Computed values

Task: estimate the HSE06 on r2SCAN geometries result for an O atom (bonded to 1 In, 1 Ga and 2 Zn; 2.72 Å from the defect) at interstitial H (charge -1; as H on metal; nearest metals Zn at 1.8 Å, In at 2.0 Å, Ga at 2.8 Å, Ga at 3.1 Å and In at 3.2 Å) in amorphous InGaZnO4 (a-InGaZnO4) (remark: such values missed their lab check; a learned potential made the glass; usually not the lowest form at this charge; the sign means little, as η is near 1).
Answer: ¹⁷O quadrupole coupling constant (C_Q) -2.59 MHz